Calculated properties

Q: What does r²SCAN give for Bi₂SnTi₆ (P6̄2m)?
A: The shear modulus μ is 31.8 GPa, the Young's modulus is 86.9 GPa, the Poisson's ratio (μ) is 0.37, the mass per unit volume is 7.67 g/cc, the bulk modulus B is 108 GPa and the elastic anisotropy (universal index) is 0.64.